formula; symmetry; case; functional; remark; substitution energy [eV]
Al4Se3S; P3m1, trigonal; substitutional Cd on the Al site (site 3 of 4), 1 in 16; SCAN; doubtful: it includes the strain energy of another functional's geometry; 1.57
ZrRuO4; Cmmm; Nb substituting for Ru, 1 in 4; r²SCAN; doubtful: it includes the strain energy of another functional's geometry; -5.57
4H-silicon carbide; P6_3mc, hexagonal; substitutional B on the C site (site 1 of 2), 1 in 16; PBE; -; 2.09
ZrSc2As2Se2; Pmmm, orthorhombic; substitutional S on the Se site (next to 2 Sc and 2 Zr), 1 in 8; LDA; -; -0.53